A Ga atom (bonded to 4 O; 3.50 Å from the defect) at an O vacancy (charge +2; the missing O was bonded to 2 In, 1 Ga and 1 Zn; nearest metals In at 2.4 Å, In at 2.5 Å, Zn at 2.5 Å, Ga at 2.9 Å and Ga at 3.4 Å) in amorphous phase of InGaZnO4 (3 K/ps quench) was studied in HSE06 on r²SCAN geometries (remark: such values missed their lab check; a learned potential made the glass), where its quadrupole coupling C_Q of ⁷¹Ga equals 17.4 MHz.